* trigonal AlB2As3 in P-3m1, trigonal, at p = 1.5 GPa: r²SCAN+rVV10 mean density of states in a window of roughly ±0.4 eV centred on EF 0.311 states/eV per atom